Within an index that was given by hand, PbPdO2 in Imma (gap: HSE06, wavelength: 248, period: 100, width: 30, height: 150) (remark: with an index that was given by hand) is found to have a wire-grid extinction ratio at 248 nm of 59.5 dB, a wire-grid transmittance at 248 nm of 41 %, a film's refractive index n at 248 nm of 2.77 and a film's extinction coefficient k at 248 nm of 1.63.
Sc3TaC2N2 in R-3m was studied in Meep, on r2SCAN, where its wire-grid extinction ratio at 248 nm equals 46.4 dB and its wire-grid transmittance at 248 nm equals 42 %.
Bi6O6TeBr4 in Amm2 was studied in Meep, on r2SCAN with the gap of HSE06, where its wire-grid extinction ratio at 248 nm equals 43.1 dB and its wire-grid transmittance at 248 nm equals 37 %.
ScHfTa2Nb2O3N7 in No. 8 was studied in Meep, on r2SCAN with the gap of HSE06, where its wire-grid extinction ratio at 248 nm equals 46.0 dB and its wire-grid transmittance at 248 nm equals 39 %.
bismuth vanadium oxide (Bi3V3O11) in No. 148 (gap: HSE06, wavelength: 248, period: 100, width: 30, height: 150) was studied in Meep, on r2SCAN with the gap of HSE06, where its wire-grid extinction ratio at 248 nm equals 26.5 dB and its wire-grid transmittance at 248 nm equals 48 %.
Within Meep, on r2SCAN, intermetallic HfZrAu6 in No. 25 (gap: HSE06, wavelength: 248, period: 100, width: 30, height: 150) is found to have a wire-grid extinction ratio at 248 nm of 35.1 dB and a wire-grid transmittance at 248 nm of 45 %.
Within Meep, on r2SCAN+U with the gap of HSE06, VMo3O11F in No. 1 is found to have a wire-grid extinction ratio at 248 nm of 44.7 dB and a wire-grid transmittance at 248 nm of 38 %.
vanadium tungsten boride (VW2B6) in No. 166 was studied in Meep, on r2SCAN+rVV10, where its wire-grid extinction ratio at 248 nm equals 41.2 dB and its wire-grid transmittance at 248 nm equals 42 %.